Simulation summary

Task: estimate the r2SCAN meta-GGA result for W2Mo in Cmcm.
Answer: density of states within about 0.2 eV of the Fermi energy 0.453 states/eV per atom